We ran HSE on Na3Ti2Si2O8(PO4) (Cc) and found that its calculated least direct gap is 4.74 eV.
We ran HSE on lithium niobate-type magnesium titanate and found that its calculated least direct gap is 5.31 eV. In the lab, MgTiO3 (geikielite, R-3) shows a band gap of 3.7 eV.
When monoclinic Cu₂MgSiTeSe₃ (Cm) is calculated with HSE, the calculated least direct gap is 1.79 eV and the calculated band gap with spin-orbit coupling is 1.70 eV.
We ran HSE on Ca5ZnO6 (C2/m) and found that its calculated least direct gap is 5.22 eV.
We ran HSE on monoclinic Cd₂ZnTe₃ (Cc) and found that its calculated least direct gap is 1.76 eV and its calculated band gap with spin-orbit coupling is 1.47 eV.
When TlCuHfSe3 (Cmcm) is calculated with r2SCANh, the calculated least direct gap is 1.31 eV, the calculated band gap with spin-orbit coupling is 1.23 eV, the density is 7.91 g/cm³ and the energy above competing phases is -15 meV/atom.
When cubic magnesium hexafluorostannate (MgSnF₆) (Fm3̄m) is calculated with r2SCAN0, the calculated least direct gap is 9.21 eV and the density is 3.56 g/cm³.
We ran HSEsol on Ag5SiO4 (Pnnm) and found that its calculated least direct gap is 1.82 eV, its calculated band gap with spin-orbit coupling is 1.59 eV, its density is 7.60 g/cm³ and its energy above competing phases is 14 meV/atom.
When CuHg2AlS4 (I-4) is calculated with HSE, the calculated least direct gap is 1.34 eV and the calculated band gap with spin-orbit coupling is 1.33 eV.
When double perovskite Ba₂MnMoO₆ (Fm3̄m) is calculated with HSE, the calculated least direct gap is 2.48 eV, the density is 6.34 g/cm³ and the energy above competing phases is -28 meV/atom.
When monoclinic tetraarsenic pentasulfide (As₄S₅) (P2₁/m) is calculated with HSE, the calculated least direct gap is 2.79 eV.
When cubic calcium metasilicate perovskite is calculated with HSE, the calculated least direct gap is 6.98 eV, the density is 4.25 g/cm³ and the energy above competing phases is 226 meV/atom. In experiments on it, the density is 4.23 g/cm³ (perovskite, 298 K).